Calculated properties

β-Si$_{3}$N$_{4}$(10-10) (NH$_{2}$: 4.5 nm⁻², NH: 4.5 nm⁻²), band of the Si-C stretch of CH3 bonded to Si (mixed with the rock of CH3 bonded to Si; 3 modes per cell) at the reacting site after the step N-H* + SiMe3(NMe2) → N-SiMe3* + HNMe2, in-plane cell area of 1.3 nm² by r2SCAN+rVV10 (remark: the product may have lower forms) => ⟨d⟩ of the stretching bonds 1.875 Å, longitudinal Cartesian force constant between the bonded atoms 14.3 eV/Å², fraction of the band's vibrational character from the assigned motion 41 %
(101) surface of α-cristobalite SiO$_{2}$ with 4.9 Q³ silanols/nm², band of the symmetric C-H stretch of CH3 bonded to N (6 modes per cell) at the reacting site before the step O-Mo(NMe2)3* → O-MoH(NMe2)2* + MeN=CH2 (earlier: Mo(NMe2)4 binds at O-H and loses NMe2 as HNMe2), in-plane cell area of 1.6 nm² by DFT-PBEsol => ⟨d⟩ of the stretching bonds 1.109 Å